Calculated properties

PbGe9 in Imm2 / PBEsol / density of states within about 0.2 eV of the Fermi energy: 0.080 states/eV per atom
TaTiSi4 in F222 / revPBE / density of states within about 0.2 eV of the Fermi energy: 0.262 states/eV per atom